First-principles data

ZrO2:(Sr,W) in the polar Pca2₁ phase, on 3.12% and 3.12% of cation sites respectively, stress-free, one quasi-random Zr30SrWO64 cell, uniform polarization reversal with oxygen crossing the cation planes, through Pbcm by LDA (remark: not checked against measurements) => switching barrier 126.9 meV per formula unit, energy of the reversed state relative to the start, with the dopants left in place 0.1 meV per formula unit, spontaneous polarization (half the charge switched along c) 66.5 μC/cm²